Computed values

2H-LiTaS2 (P63/mmc), ion: Li, by: vacancy, directions: 1 by a learned potential (on structures that it relaxed and DFT didn't) -> migration barrier for Li by vacancies along the easiest path, by a learned potential 0.69 eV